First-principles data

Formula; Space group; Case; Functional; Remark; Result
Bi₃Te₂Se; P3m1; -; optB86b-vdW; -; calculated Eg^dir 0.205 eV
Ge₂Si; Imma; +1.5% shear deformation between [001] and [100]; r2SCAN; -; conduction-band effective mass 0.22 m0
RuNiGe₂; P2₁; (010) biaxial strain, ε = -1.6%; PBEsol; -; mean atomic volume 13.1 Å3/atom
V₂W₃C₂N₃; Pm; (001) biaxial strain, ε = +3%; PBEsol; -; density of states within about 0.2 eV of the Fermi energy 0.228 states/eV per atom
BaSrTi₂O₆ (BST50); Pm; (100) biaxial strain, ε = -0.8%; PBEsol; -; "d_max from Ti to its first coordination shell 2.157 Å; perpendicular strain ε⊥ along the (100) normal 1.194 %"
Ga₃AlAs₂Sb₂; R3m; (0001) biaxial strain, ε = +2.25%; PBE; -; "lattice parameter a 4.340 Å; unit-cell parameter c 41.02 Å; ρ 4.686 g cm⁻³; mean nearest-neighbour distance 2.573 Å; shortest Sb–X distance (X in the first shell) 2.671 Å; d_max from Sb to its first coordination shell 2.698 Å"
TaMo₃; Pm3̄m; -; PBE; -; mean atomic volume 16.7 Å3/atom
CaSnO2; -; sheet, +1.6% biaxial strain in its plane; HSE06@PBE; -; EA 1.86 eV
ordered Ge₀.₂₅Si₀.₇₅; Cm; [100] axis strained uniaxially by +1.5%; LDA; -; mh* (harmonic average over directions) 0.173 m0
KScHf₂O₆; Amm2; -; revPBE; -; mh* (harmonic average over directions) 1.853 m0
VMo₂Si₆; Fmmm; (100) biaxial strain, ε = +1.5%; MACE-MPA-0 (machine-learned potential); -; mean atomic volume 13.6 Å3/atom
AgCuAu₂Sn₂; Cmcm; -; PET-OMat-S (machine-learned potential); -; formation energy from the elements -0.10 eV per atom
Ti4C3N; R-3m; -0.75% biaxial strain in the (0001) plane; PBEsol; -; "density of states within about 0.2 eV of the Fermi energy 0.211 states/eV per atom; E_strained − E_unstrained 2.137 meV/atom; mean in-plane stress σ∥ (positive = tensile) -4.718 GPa"
Lu3InN4; I4/mmm; -; PBEsol; -; formation energy from the elements -1.38 eV per atom
ZrPtSe₄; P2/m; -; r2SCAN+D3(BJ); -; mean atomic volume 23.4 Å3/atom
HgZn₄Se₄Te; Imm2; (001) biaxial strain, ε = +1.2%; r2SCAN; -; mh* (harmonic average over directions) 0.213 m0
Pt₁₀In₂CS; Pmmm; -; PBE; -; density of states within about 0.4 eV of the Fermi energy 0.394 states/eV per atom
In₄GaAsSb₄; Cm; -; rSCAN; -; calculated band gap 0.00 eV
ZnCl2; R-3m; at 1 GPa; PBE+D3(BJ); -; dilatation ΔV/V -3.814 %
Ta₂VN₃; P6̄2m; -; PBE; -; "ρ 11.46 g cm⁻³; mean nearest-neighbour distance 2.011 Å; lattice parameter a 5.133 Å; unit-cell parameter c 2.889 Å; average nearest-neighbor distance at the 3-coordinate V site 1.935 Å"
MoReS₄; R3m; -; r2SCAN+rVV10; -; calculated band gap 0.00 eV
V₃ReS₆Se₂; P3m1; -; PBE+D3(BJ); -; "ρ 5.634 g cm⁻³; mean nearest-neighbour distance 2.374 Å; lattice parameter a 3.166 Å; unit-cell parameter c 23.40 Å; average nearest-neighbor distance at the 6-coordinate V site 2.364 Å"
ZrSiC2; P63mc; -3% biaxial strain in the (0001) plane, other dimensions held; GW (G₀W₀@PBE); -; calculated Eg^dir 1.080 eV
HfVCSi; R3m; at 20 GPa; WC; doubtful: the smearing may have much effect on the result; "density of states within about 0.2 eV of the Fermi energy 0.737 states/eV per atom; mean Fermi velocity ⟨vF⟩ 2.726 10⁵ m/s; maximum atom-resolved spin moment 0.000 μ_B"